Computed values

Within r²SCAN, Y2MoSiO8 in I-4 is found to have an energy above hull of 0.0 meV/atom, a cohesive energy of 6.61 eV/atom and a density of 5.12 g/cm³.

Within r²SCAN+rVV10, FrYbCl3 in Pm-3m is found to have an energy above hull of 0.0 meV/atom, a density of 5.35 g/cm³ and a formation energy with spin-orbit coupling of -2.573 eV/atom.